{"formula": "Zr5Co2Ir", "sg": "I4/mcm", "xc": "r²SCAN", "magnitude of the Ir quadrupole coupling constant [MHz]": 136, "highest ν_NQR(Ir) [MHz]": 68.0}
{"formula": "zirconium chromium silicide (ZrCrSi)", "sg": "Pnma, orthorhombic", "xc": "r2SCAN+SOC", "magnetocrystalline anisotropy K [MJ/m³]": 0.024, "magnetic anisotropy energy (MAE) [meV per magnetic atom]": 0.0074}
{"formula": "P21/m HfSe3(001) on Fm-3m PoO2(110)", "xc": "r2SCAN+rVV10 with HSE06 band edges", "remark": "this method missed its lab check", "conduction band discontinuity ΔEc (positive if higher in HfSe₃) [eV]": -1.07}
{"formula": "10H-zinc monosulfide", "case": "holes", "xc": "HSE06+SOC", "thermopower S with 1e+18 carriers/cm³ at 600 K [μV/K]": 664, "thermopower S with 1e+19 carriers/cm³ at 600 K [μV/K]": 466, "thermopower S with 1e+20 carriers/cm³ at 600 K [μV/K]": 276}
{"formula": "Ti₃MoSn₂ intermetallic", "sg": "Cmmm, orthorhombic", "xc": "r²SCAN", "AFM ordering temperature (TN) [K]": 75, "Curie-Weiss temperature θCW [K]": 61}
{"formula": "Ni₆RhZn₂ intermetallic", "sg": "C2/m, monoclinic", "xc": "r2SCAN+SOC", "magnetocrystalline anisotropy K [MJ/m³]": 0.25, "magnetic anisotropy energy (MAE) [meV per magnetic atom]": 0.023, "anisotropy field [T]": 1.5, "hardness parameter κ": 1.34, "theoretical limit of the magnetic energy product (BH)_max [kJ/m³]": 34}
{"formula": "Y5AlSi2", "sg": "I4/mcm", "xc": "r²SCAN", "nearest-neighbour spacing d(Si–Si) [angstrom]": 2.79, "Y–Si nearest-neighbor distance [angstrom]": 2.94, "Y–Al nearest-neighbor distance [angstrom]": 3.23}
{"formula": "lanthanum iron oxide (La₂Fe₂O₇)", "sg": "Fd3̄m, cubic", "xc": "r²SCAN", "Curie temp. [K]": 190, "mean-field ordering temperature [K]": 269, "Curie-Weiss temperature θCW [K]": 269, "spin-wave bandwidth [meV]": 54, "spin wave stiffness parameter Dsw [meV Å²]": 70, "Aex [pJ/m]": 1.6}